Simulation summary

rev-vdW-DF2 gives the band of the bend of CH bonded to two C and Ru (mixed with the C-C stretch of CH bonded to two C and Ru; the 2nd highest in wavenumber of 4 such; 2 modes per cell) at the reacting site before the step O-H* + O-Ru(C5H5)* → (O)2Ru* + CpH (earlier: RuCp2 binds at O-H and loses Cp as CpH) on amorphous SiO2 with 4.1 OH per nm² (1.5 nm² cell) (remark: such values missed their lab check in r2SCAN+rVV10; one small patch, and a learned potential made the glass) an intensity-weighted band center in the harmonic approximation of 1031 1/cm.